First-principles data

initially clean α-MoO3(010) slab in which 10.8 oxygen atoms per nm² have each been exchanged for 2 F, A = 1.29 nm² per surface cell
functional: r²SCAN+rVV10
remark: a rebuilt layer, which a real surface needn't reach; the slab may be too thin
mean net atomic charge (Bader) before modification, surface Mo that gains 2 added F neighbours: 2.80 e
Q_Bader (mean, after modification) of surface Mo bonded to 2 added F: 2.88 e
initial mean bond distance to back-bonded O neighbors, intact bonds, for surface Mo that takes up 2 added F: 1.965 angstrom
average backbond length to O after the modification for surface Mo bound to 2 of the added F (intact backbonds only): 1.961 angstrom

AlI3 [P21/c]
functional: rev-vdW-DF2
remark: not checked against measurements
Gibbs free energy of formation at 200 °C from solid Al and I2 gas at 1 bar (harmonic approximation): -0.672 eV atom⁻¹
Gibbs free energy of formation at 300 °C from solid Al and I2 gas at 1 bar (harmonic approximation): -0.618 eV atom⁻¹
Gibbs free energy of formation at 400 °C from solid Al and I2 gas at 1 bar (harmonic approximation): -0.565 eV atom⁻¹

MoSi2-type Hf2Cu [I4/mmm], r2SCAN structure
functional: r²SCAN with spin–orbit coupling + Boltzmann transport with a constant relaxation time
remark: the same calculation in r2SCAN missed its lab check on Hall coefficients for a constant mean free path; a component's sign depends on the scattering that is assumed
normal Hall coefficient at 295 K (low field along a, negative for n-type conduction): 2.64 ×10⁻¹⁰ m³/C
ordinary weak-field Hall coefficient at 295 K with the field along the c axis (negative for electron-like carriers): -0.063 ×10⁻¹⁰ m³/C
directional mean of the ordinary Hall coefficient for ω_cτ ≪ 1 at 295 K (R_H < 0 for electrons): 1.74 ×10⁻¹⁰ m³/C

Si dangling bond (backed by two Si and one O) with added F near the interface of SiO2 on Si(001) (model 3), at a depth of 0.8 Å in the Si from interface 2
functional: hybrid DFT (HSE06)
remark: one site in one model; the site was built around H, so may be tight; a lower structure may be missing; not checked against measurements
BE w.r.t. interstitial F at 8.1 Å into Si (BE > 0 if bound, E_F = E_VBM of Si): 1.78 eV
binding energy relative to interstitial F at a depth of 8.1 Å in the Si (positive if bound) with the Fermi level at Si midgap: 2.89 eV
binding energy relative to interstitial F at a depth of 8.1 Å in the Si (positive if bound) with the Fermi level at the Si conduction band minimum: 3.01 eV

clean Ru(0001), reaction Ru(chd)(CO)3 → Ru(chd)(CO)2* + CO* (Ru(chd)(CO)3 = tricarbonyl(1,3-cyclohexadiene)ruthenium) at a full inhibitor layer of acetylacetone (enol) (bound by Hacac → C5H7O2* + ½ H2; 2.5 per nm²), slab cell with a surface area of 1.57 nm²
functional: optB88-vdW//r²SCAN+rVV10
remark: not checked against measurements; the inhibitors move aside, over an unknown barrier; the top may be a constrained point on the way into the layer
E_TS − E(separated reactants): 0.37 eV
E_TS(inhibited) − E_TS(uninhibited), each at its best site: 3.59 eV

the reaction CHCHCHCHC* → CHCHCHC* + CH* on Si-terminated C54-TiSi2(111)
functional: optB88-vdW//rev-vdW-DF2
remark: the same calculation in rev-vdW-DF2 missed its lab check; the surface itself rearranges
forward barrier E_a,fwd, referenced to the adsorbed reactant: 1.34 eV

Ga-Zn-O in the amorphous phase (Ga:Zn at. ratio 2:1), Ga atom (bonded to 4 O; to 5 O without the defect; 3.11 Å from the defect) at an O vacancy holding one H (charge -1; as H on metal; the missing O was bonded to 3 Ga; nearest metals Ga at 1.8 Å, Ga at 2.4 Å, Ga at 2.5 Å, Ga at 2.6 Å and Zn at 3.0 Å)
functional: DFT (r2SCAN)
remark: not checked against measurements; a learned potential made the glass; metals trap two of the electrons, and in HSE06 such forms are almost never as stable as charge +1; without the cell's charged background, about 0.2 eV higher per unit of positive charge; with the core hole its sign may differ
Ga 1s binding energy shift without final-state effects, relative to the Ga average in the defect-free film: -0.30 eV
ΔE_B(Ga 1s, initial state) with respect to the same site in the defect-free cell: -0.13 eV

dissociative ionization of gaseous SiOBr into SiBr + O⁺ + 2 e⁻ by electron impact
functional: CCSD(T)//ωB97X-D3(BJ)
remark: not checked against measurements
0 K thermochemical limit for the reaction: 19.07 eV

gaseous MoO2(OiPr)⁻, singlet, anion of: isopropoxodioxomolybdenum
functional: r²SCAN-D4//ωB97X-D3(BJ)
relative electronic energy of the triplet (singlet = 0): 0.17 eV

short-circuited RuO2(101)/wz-GaN(0001)/RuO2(101) heterostructure with each electrode terminated by its O plane, 8 cation planes thick, rutile RuO2 strained to fit the film, single domain, planes counted from the interface that the polarization points away from
functional: r²SCAN+rVV10
remark: not checked against measurements; the electrode is strained by up to 5.2%; an electrode reconstructed; an interface reacted
cation ⟨q_Bader⟩ in cation layer 7: 1.61 e
cation ⟨q_Bader⟩ in cation layer 8: 1.57 e

Ge, Se_Ge defect, neutral, defect concentration 1 × 10²⁰ cm⁻³
functional: PBEsol (partly with r²SCAN force constants) + T-matrix and Boltzmann transport
remark: the same calculation in r2SCAN missed its lab check; rough, as its electronic state depends on the k-points; the host's gap nearly or wholly closes in this functional; the force constants are rough
κ_L reduction at room temperature: 35 %
additional thermal resistivity at room temperature: 11 m K/kW

gas-phase ion-pair formation e⁻ + Ta(NtBu)Cl → Ta(NtBu)⁺ + Cl⁻ + e⁻
functional: B2GP-PLYP-D3(BJ)//ωB97X-D3(BJ)
remark: not checked against measurements; a ground state's spin is unsure
0 K thermochemical limit for the reaction: 7.78 eV

single hafnium solute atom on a substitutional site 2.2 Å below the (110) surface of tantalum
functional: rev-vdW-DF2
signed vertical distance of Hf above the clean slab's top atoms: -2.22 angstrom
off-centre displacement of the hafnium atom: 0.03 angstrom
nearest Hf–Ta separation: 2.86 angstrom
Bader charge on Hf: 0.84 e
maximum host-atom displacement: 0.10 angstrom

dissociative ionization of gaseous NiHCl into NiCl + H⁺ + 2 e⁻ by electron impact
functional: ωB97M-V//ωB97X-D3(BJ)
remark: not checked against measurements; an electronic state is unsure
0 K thermochemical limit for the reaction: 15.80 eV

Si on Ga's site with added H near the interface of amorphous Al2O3 on amorphous InGa3Zn2O8, 2.0 Å into the amorphous InGa3Zn2O8 from interface 1
functional: DFT (r2SCAN)
remark: one site in one model; the passivant doesn't stay bonded at the defect; its depth differs with its charge; not checked against measurements
binding energy (positive if bound) relative to interstitial H 5.5 Å into the amorphous InGa3Zn2O8, Fermi level at the VBM of amorphous InGa3Zn2O8: -0.28 eV
H dissociation energy to interstitial H 5.5 Å into a-InGa3Zn2O8, E_F at mid-gap of a-InGa3Zn2O8: -0.28 eV
E_B, positive when bound, relative to interstitial H 5.5 Å deep in amorphous InGa3Zn2O8, E_F = E_CBM of amorphous InGa3Zn2O8: -0.28 eV

gas-phase ion-pair formation e⁻ + tBuCOOH → tBu⁺ + HOCO⁻ + e⁻, parent molecule: pivalic acid
functional: PBE0-D3(BJ)//ωB97X-D3(BJ)
remark: not checked against measurements
0 K thermochemical limit for the reaction: 9.10 eV